Fr4K2IBr5 in Cm, #8; PBEsol; E_form: -1.78 eV atom⁻¹
Rb2SeBr4 in I4/mmm, -1% biaxial strain in the (110) plane; PBEsol (remark: without LO-TO splitting); maximum zone-center phonon frequency (no LO-TO splitting): 180 cm^-1